DFT results

Q: What does DFT-PBEsol give for the neutral Ta_V defect in rhombohedral Ta2V3Ni in #166 (24-atom supercell, referenced to the pure elements)?
A: The formation energy is 0.57 eV.

Task: estimate the optB88-vdW result for a thin film exposing the (11-20) face of BaZnGe (film thickness ~9 Å).
Answer: ionization potential 2.60 eV

Q: What does BEEF-vdW give for Br substituting for Se in Hf5Se4 in I4/m (1 in 12) (remark: doubtful: it includes the strain energy of another functional's geometry)?
A: The substitutional energy is 1.30 eV.

Q: What does DFT-HSE06 give for the (11-20) surface of KScSe2 in R-3m (9.9 Å film)?
A: The theoretical E_g is 2.34 eV.

Q: What does DFT-r2SCAN give for the Pd_Pt defect (4-fold site) in tetragonal Ba2Pt3AuGa4 in #115 (1/12 substitution)?
A: The mean density of states in a window of roughly ±0.4 eV centred on E_F is 0.516 states/eV per atom.

Q: What does DFT-r2SCAN give for the Ag_Pt defect in tetragonal WMoPt2 in #123 (1/16 substitution)?
A: The unit cell dimension a is 3.841 Å, the c lattice constant is 4.138 Å, the mean dopant–neighbour distance over the 12 closest atoms is 2.807 Å and the relative change in volume per atom is 0.325 %.

Q: What does DFT-r2SCAN give for the (010) surface of Pd4Te in Fdd2 (9.9 Å film)?
A: The work function Φ is 4.54 eV.

Task: estimate the DFT-HSE06 result for a thin film exposing the (10-10) face of Sc3RhNi2Sn3 (with a thickness of about 13 Å, orientation given in the ordered crystal's own axes).
Answer: mean density of states in a window of roughly ±0.2 eV centred on E_F 0.430 states/eV per atom

Q: What does DFT-PBEsol give for the neutral V_B defect (site 3 of 4) in orthorhombic GaB4P4Sb in #44 (simulation box of 50 atoms)?
A: The mean density of states in a window of roughly ±0.4 eV centred on E_F is 0.136 states/eV per atom.

Task: estimate the DFT-PBEsol result for tetragonal CsPb2F5 in #139.
Answer: volume 19.4 A^3/atom

Task: estimate the SCAN result for the Br_Se defect (site 3 of 8) in trigonal Hf2ZrSnSe8 in #156 (1/24 substitution) (remark: doubtful).
Answer: net μ_spin per cell 0.489 μB and largest single-site spin moment (m_max) 0.098 μB

Task: estimate the DFT-r2SCAN result for the neutral v_Cs defect (7-fold site) in monoclinic Cs2NaVO4 in #11 (simulation box of 32 atoms).
Answer: net μ_spin per cell 1 μB and largest single-site spin moment (m_max) 0.146 μB

Task: estimate the PET-OMAD-S (machine-learned potential) result for monoclinic Pd2Au5Ag2(001) surface in #12 (8.1 Å thick film).
Answer: specific surface energy 1.34 J/m^2

Q: What does BEEF-vdW give for the (100) surface of Ta2NbGa2 in P4/mbm (3.4 Å film)?
A: The work function Φ is 4.59 eV.

Q: What does DFT (LDA) give for a two-dimensional (2D) nanosheet of hexagonal YFBr2 in #194 (N = 3 layers)?
A: The E_vac − E_CBM is 3.90 eV.

Task: estimate the vdW-DF-cx result for TiV3 in Cmcm.
Answer: mean density of states in a window of roughly ±0.2 eV centred on E_F 1.684 states/eV per atom

Task: estimate the PBEsol+DMFT result for tetragonal MnPd5As in #123.
Answer: highest long-lived on-site d-electron moment in the paramagnetic (PM) phase 4.227 μB and largest instantaneous d-shell magnetic moment 4.291 μB

Task: estimate the DFT (LDA) result for SrAuZn2Ga in I4mm.
Answer: mean density of states in a window of roughly ±0.4 eV centred on E_F 0.469 states/eV per atom

Q: What does DFT-r2SCAN give for tetragonal La2MnIr3P4 in #115?
A: The unit cell dimension a is 4.197 Å and the c lattice constant is 9.529 Å.

Task: estimate the DFT-HSE06 result for trigonal RhMn3Se8 in #164 (remark: doubtful: it includes the strain energy of another functional's geometry).
Answer: heat of formation -0.51 eV/atom

Task: estimate the DFT-PBEsol result for the (11-20) surface of CdZn3Se2Te2 in R3m (6.3 Å film).
Answer: ionization potential 5.44 eV

Task: estimate the PBEsol+SOC result for a thin film exposing the (0001) face of aluminum (Al) (film thickness ~14 Å).
Answer: theoretical E_g 0.00 eV

Q: What does DFT-PBEsol give for a thin film exposing the (100) face of Al2BP3 (slab thickness of about 7 Å, indexed in the ordered cell, P atoms nearest the surface replaced with As)?
A: The mean nearest-neighbour (NN) spacing is 2.102 Å, the z_max − z_min of the atomic positions is 6.194 Å and the distance from a substituent to the closest unsubstituted atom of the slab is 2.025 Å.

Task: estimate the DFT-PBEsol result for hexagonal Sc3Zr in #187.
Answer: mean density of states in a window of roughly ±0.4 eV centred on E_F 1.585 states/eV per atom